First-principles data

compound & system & functional & remark & depth of the thermodynamic transition level ε(+2/0) below the CBM, using the most stable site for each charge [eV] \\
\hline
oxygen vacancy, low-density amorphous InGaZnO$_4$, 5.53 g/cc & 168-atom model no. 5 & HSE06 & a learned potential made the glass; not checked against measurements; the RPA puts such levels lower in energy; corrected for the glass's own relaxation & -0.06 \\